orthorhombic NiSiV in Pnma (-2% (010) biaxial strain) was studied in BLYP, where its density of states within about 0.4 eV of the Fermi level equals 0.815 states/eV per atom.
Ta3VCo2 in Fmm2 (+1.5% uniaxial strain along [001]) was studied in optB88-vdW, where its density of states within about 0.2 eV of the Fermi level equals 0.921 states/eV per atom.
Within MACE-MPA-0 (machine-learned potential), HfPt3 in Pm-3m (on the lattice of CrPt3) is found to have a bulk modulus of 362 GPa.
trigonal Hf4N6NbTi in P3m1 was studied in PET-OMat-S (machine-learned potential), where its shear modulus (Hill average) equals 136.8 GPa, its Young's modulus (Hill average) equals 348.9 GPa, its elastic constant C11 equals 428.6 GPa, its elastic constant C12 equals 157.3 GPa, its elastic constant C13 equals 189.3 GPa and its elastic constant C33 equals 394.1 GPa.
tetragonal Li2MgS4Sn in P-42m was studied in GGA-PBEsol (remark: doubtful), where its hole mass (harmonic mean over directions) equals 0.700 m_e.
tetragonal Br6K2LiSc in I4/m (biaxially strained by +1.5% in the (001) plane, cell otherwise fixed) was studied in HSE, where its calculated band gap equals 4.55 eV.
orthorhombic ordered W1.5Mo0.5Si in Fmm2 (cell parameters taken from Ta3MoSi2) was studied in GGA-PBEsol, where its density of states within about 0.2 eV of the Fermi level equals 0.679 states/eV per atom.
orthorhombic GeLi2Se3 in Imm2 was studied in r²SCAN, where its energy of formation equals -0.90 eV/atom.
W2O5 in C2/c (-3% biaxial strain in the (001) plane) was studied in GGA-PBEsol, where its density of states within about 0.4 eV of the Fermi level equals 0.289 states/eV per atom, its energy relative to the unstrained cell equals 22.22 meV/atom and its mean in-plane stress, positive in tension equals -9.421 GPa.
monoclinic ordered Ta0.5Nb1.5RuSi2 in Cm was studied in GGA-PBEsol, where its density of states within about 0.2 eV of the Fermi level equals 0.617 states/eV per atom.
NbSn3SSe7 in P3m1 was studied in LDA, where its energy of formation equals -0.45 eV/atom.
monoclinic Ba4O7SW2 in C2/m was studied in PET-MAD-S 1.6 (machine-learned potential), where its bulk modulus equals 115 GPa.